First-principles data

| Crystal | Theory | Nearest surface Ta distance from adsorbate Al [Å] | Minimum Al(ads)-Al(surf) bond distance [Å] | Nearest surface Al distance from adsorbate Cl [Å] | Nearest surface Al distance from adsorbate I [Å] | d_Al–Cl of the adsorbed species [Å] | d_Al–I of the adsorbed species [Å] |
|---|---|---|---|---|---|---|---|
| AlClI on Al-terminated Al3Ta(110) | rev-vdW-DF2 | 2.61 | 2.89 | 2.64 | 3.08 | 2.23 | 2.60 |